Calculated properties

1. intergranular diffusion of S along the Σ5 (310)[001] symmetrical tilt boundary in fcc Cu: RPBE (remark: the same calculation in r2SCAN missed its lab check) Ea along [001], with any defect formation energy included 0.58 eV, Ea along [1-30], with any defect formation energy included 0.95 eV, activation energy in the easiest direction minus the bulk value -0.70 eV, Qgb,min − Q_bulk + E_seg -1.55 eV